Computed values

Task: estimate the HSE06 on r2SCAN geometries result for an O atom (bonded to 2 In and 1 Zn; 3.74 Å from the defect) at interstitial H (charge +1; as a hydroxyl; nearest metals Ga at 2.4 Å, In at 2.7 Å, Zn at 2.9 Å, In at 2.9 Å and Zn at 3.2 Å) in InGaZnO4 in a low-density amorphous state at 4.75 g/cm³ (remark: such values missed their lab check; a learned potential made the glass).
Answer: C_Q(¹⁷O) 5.52 MHz